First-principles data

LDA predicts that Ag2CuSiTe4 [I-42m] (uniaxially strained by +3% along [001], zero transverse strain) has an electronic density of states near the Fermi level (within about 0.2 eV) of 0.498 states/eV per atom.

LDA predicts that Ti3TaIr2 [Cmmm] has an electronic density of states near the Fermi level (within about 0.2 eV) of 0.557 states/eV per atom.

LDA gives B4N2PAs [P3m1] (external pressure of 3 GPa) an electronic density of states near the Fermi level (within about 0.2 eV) of 0.061 states/eV per atom.

PBEsol+SOC gives VRuPtAu [Pmmm] (under biaxial strain of -3% in the (100) plane) an electronic density of states near the Fermi level (within about 0.2 eV) of 1.002 states/eV per atom, a highest spin moment of any atom of 0.950 μB and a largest magnitude of the atomic orbital moment μL of 0.028 μB.

SCAN predicts that LiSnAs [P63mc] has an electronic density of states near the Fermi level (within about 0.2 eV) of 0.228 states/eV per atom.

OFR2 predicts that L12 FePd3 [Pm-3m] (under biaxial strain of +4.5% in the (110) plane) has an electronic density of states near the Fermi level (within about 0.2 eV) of 0.841 states/eV per atom, a Fermi velocity averaged over the Fermi surface of 3.185 10⁵ m/s, a spin polarisation near the Fermi level of -46.00 %, a highest spin moment of any atom of 3.353 μB, an energy relative to the unstrained structure of 53.86 meV/atom and an average in-plane stress (tensile positive) of 12.98 GPa. In the lab, unstrained FePd3 (AuCu3 type, Pm-3m) shows an ordered moment of 2.73 μB (for Fe, literature value, atomic order possibly incomplete).

HSE06 predicts that Sc3CoAl3Ge2 [P-62m] (under biaxial strain of +1% in the (10-10) plane) has an electronic density of states near the Fermi level (within about 0.2 eV) of 0.210 states/eV per atom, an energy relative to the unstrained structure of 2.537 meV/atom and an average in-plane stress (tensile positive) of 2.355 GPa.

r2SCAN+rVV10 gives Hf2CrIn [P4/mmm] (uniaxially strained by +2.4% along [100], zero transverse strain) an electronic density of states near the Fermi level (within about 0.2 eV) of 0.612 states/eV per atom, a Fermi velocity averaged over the Fermi surface of 3.368 10⁵ m/s, an energy relative to the unstrained structure of 7.201 meV/atom and a uniaxial stress (tension positive) of 4.928 GPa.

MS-B86bl gives HfZr3Pt2 [P4mm] an electronic density of states near the Fermi level (within about 0.2 eV) of 0.534 states/eV per atom.

optB88-vdW gives PdPt3Se4 [C2/m] an electronic density of states near the Fermi level (within about 0.2 eV) of 0.510 states/eV per atom.

LAK gives Ag2Zn [I4/mmm] (under biaxial strain of +1.2% in the (100) plane) an electronic density of states near the Fermi level (within about 0.2 eV) of 0.270 states/eV per atom and a Fermi velocity averaged over the Fermi surface of 11.97 10⁵ m/s.

PBEsol gives Ti3GaB4 [Pmmm] an electronic density of states near the Fermi level (within about 0.2 eV) of 0.351 states/eV per atom, a Hill shear modulus of 178.1 GPa, a Young's modulus E in the Hill approximation of 415.8 GPa, a Poisson's ratio (Voigt–Reuss–Hill average) of 0.167, a polycrystalline P-wave velocity of 9.143 km s⁻¹ and a shear sound speed (polycrystalline) of 5.780 km s⁻¹.